Simulation summary

Within rev-vdW-DF2, the Bi$_\text{Ge}$ defect in ordered Ge$_{0.5}$Si$_{0.5}$C [P$\bar{6}$m2] (substituted fraction x = 1/9) is found to have a net spin moment of the cell of 0.973 μB and a largest spin moment on one atom of 0.090 μB.
V substituting for Ti in Pb2ZrTiO6 [P4mm] (1 in 4) was studied in PBEsol, where its net spin moment of the cell equals 1 μB and its largest spin moment on one atom equals 0.608 μB.
Within PBEsol, a neutral Si vacancy in SnSiO4 [P-421m] (24-atom cell) is found to have a net spin moment of the cell of 3.972 μB and a largest spin moment on one atom of 0.527 μB.
Within LDA, the V$_\text{N}^{0}$ defect in BN [Fmm2] (calculated in a cell of 24 atoms) (remark: doubtful) is found to have a net spin moment of the cell of 0.439 μB and a largest spin moment on one atom of 0.074 μB.
Within PBEsol, the V$_\text{Ga}^{0}$ defect (site 3 of 5) in Ga$_5$AlN$_3$P$_3$ [P3m1] (calculated in a cell of 48 atoms) (remark: doubtful) is found to have a net spin moment of the cell of 0.375 μB and a largest spin moment on one atom of 0.081 μB.
Within revPBE, the V$_\text{Sc}^{0}$ defect in ordered Sc$_{0.5}$In$_{0.5}$N [R$\bar{3}$m] (calculated in a cell of 28 atoms) (remark: doubtful: the moment doesn't fit the electron count, so bands are partly filled on this k-mesh) is found to have a net spin moment of the cell of 0.672 μB and a largest spin moment on one atom of 0.060 μB.
The Al$_\text{Si}$ defect in GeSiN$_2$O [Cm] (25% Al doping) was studied in PBE, where its net spin moment of the cell equals 0.990 μB and its largest spin moment on one atom equals 0.270 μB.
Within PBE, a neutral Ga vacancy (4-fold site) in GaAlO3 [P1] (30-atom cell) is found to have a net spin moment of the cell of 3 μB and a largest spin moment on one atom of 0.446 μB.
The C$_\text{N}$ defect in AlBN$_2$ [P$\bar{4}$m2] (substituted fraction x = 1/16) was studied in PBE, where its net spin moment of the cell equals 1 μB and its largest spin moment on one atom equals 0.625 μB.
The V$_\text{P}^{0}$ defect in Ga$_2$AlPAs$_2$ [Imm2] (calculated in a cell of 30 atoms) was studied in r2SCAN (remark: doubtful), where its net spin moment of the cell equals 0.332 μB and its largest spin moment on one atom equals 0.038 μB.
Within LDA, the Mo$_\text{Mn}$ defect (site 1 of 2) in Mn$_4$Al$_{11}$ [P$\bar{1}$] (substituted fraction x = 1/8) is found to have a net spin moment of the cell of 2.975 μB and a largest spin moment on one atom of 1.249 μB.
The V$_\text{As}^{0}$ defect (site 5 of 5) in InAl$_5$PAs$_5$ [Cm] (calculated in a cell of 36 atoms) was studied in AM05 (remark: doubtful: the moment doesn't fit the electron count, so bands are partly filled on this k-mesh), where its net spin moment of the cell equals 0.850 μB and its largest spin moment on one atom equals 0.060 μB.
Ca substituting for Y in YNbO4 [P2/c] (1 in 4) was studied in PBE (remark: doubtful), where its net spin moment of the cell equals 0.000 μB and its largest spin moment on one atom equals 0.000 μB.
The V$_\text{Cl}^{0}$ defect (site 2 of 2) in ordered KCl$_{0.8}$I$_{0.2}$ [C2/m] (calculated in a cell of 30 atoms) was studied in r2SCAN (remark: doubtful), where its net spin moment of the cell equals 1 μB.
Within PBE+D3(BJ), the V$_\text{S}^{0}$ defect (site 1 of 3) in Ti$_2$ZrS$_6$ [P$\bar{3}$m1] (calculated in a cell of 36 atoms) (remark: doubtful: the moment doesn't fit the electron count, so bands are partly filled on this k-mesh) is found to have a net spin moment of the cell of 1.088 μB and a largest spin moment on one atom of 0.128 μB.
A neutral F vacancy in alpha-quartz BeF2 [P3121] (27-atom cell) was studied in PBEsol, where its net spin moment of the cell equals 1 μB and its largest spin moment on one atom equals 0.156 μB.
Within PBEsol, the P$_\text{O}$ defect (next to 1 W) in ordered Mo$_{0.5}$W$_{0.5}$O$_3$ [P4mm] (16.7% P doping, +1.5% biaxial strain in the (001) plane) is found to have a net spin moment of the cell of 1.08 μB and a largest spin moment on one atom of 0.389 μB.
The In$_\text{Hf}$ defect in ordered Hf$_{0.5}$Zr$_{0.5}$O$_2$ [Pban] (substituted fraction x = 1/4) was studied in PBEsol (remark: doubtful), where its net spin moment of the cell equals 0.493 μB and its largest spin moment on one atom equals 0.033 μB.
Within LDA, the V$_\text{Al}^{0}$ defect (site 2 of 5) in GaAl$_5$P$_3$As$_3$ [P3m1] (calculated in a cell of 48 atoms) is found to have a net spin moment of the cell of 1.097 μB and a largest spin moment on one atom of 0.101 μB.
Within PBE, the Nb$_\text{Sn}$ defect in SnSi$_3$CGe$_3$ [Cm] (substituted fraction x = 1/4) is found to have a net spin moment of the cell of 0.995 μB and a largest spin moment on one atom of 0.626 μB.
Within PBE+D3(BJ), the P$_\text{Se}$ defect (site 4 of 4) in ordered W$_{0.25}$Mo$_{0.75}$SSe [P3m1] (8.33% P doping) (remark: doubtful) is found to have a net spin moment of the cell of 0.165 μB and a largest spin moment on one atom of 0.026 μB.
The B$_\text{P}^{0}$ defect in AlBNP [P$\bar{6}$m2] (calculated in a cell of 48 atoms) was studied in RPBE, where its net spin moment of the cell equals 0.004 μB and its largest spin moment on one atom equals 0.001 μB.
A neutral Ta vacancy in K2TaNbO6 [Fm-3m] (40-atom cell) was studied in PBE (remark: doubtful: the moment doesn't fit the electron count, so bands are partly filled on this k-mesh), where its net spin moment of the cell equals 4.583 μB and its largest spin moment on one atom equals 0.563 μB.
The Al$_\text{Ge}$ defect in ordered Sn$_{0.25}$Ge$_{0.5}$Si$_{0.25}$O$_2$ [C2] (substituted fraction x = 1/4) was studied in PBE, where its net spin moment of the cell equals 1 μB and its largest spin moment on one atom equals 0.167 μB.